Computed values

Q: What does HSE06 hybrid DFT give for TlBSe3 [No. 9]?
A: The calculated energy band gap is 1.66 eV.

Task: estimate the r2SCAN meta-GGA result for Sn3GaAg [No. 12] (remark: metallic, and in good metals electrons carry most of the heat).
Answer: B/G 5.94, vl 2.94 km s⁻¹, transverse speed of sound 1.09 km s⁻¹, Debye-averaged speed of sound 1.24 km s⁻¹, Debye temperature 125 K and amorphous limit of the lattice thermal conductivity 0.33 W m⁻¹ K⁻¹